Task: estimate the DFT-LDA result for CoAg (Pm-3m).
Answer: density of electronic states g(E) within roughly 0.2 eV on either side of the Fermi level 1.290 states/eV per atom, mean Fermi velocity ⟨v<sub>F</sub>⟩ 2.712 10⁵ m/s, spin polarization near the Fermi level -77.08 % and maximum spin magnetic moment on a single atom 1.680 μB

When CuBiSe2 (phase not stated) is measured, the formation enthalpy is -105.9 kJ/mol (298 K, EMF).
Task: estimate the PBE+D3(BJ) result for CuBiSe<sub>2</sub> (Pmmn).
Answer: formation energy -0.19 eV per atom

Q: What does HSE give for a two-dimensional crystal of germanium(II) iodide?
A: The valence band maximum below the vacuum level is 6.20 eV.

Q: What does PW91 give for AgCuCl<sub>2</sub> (P4/mmm)?
A: The formation energy is -0.32 eV per atom.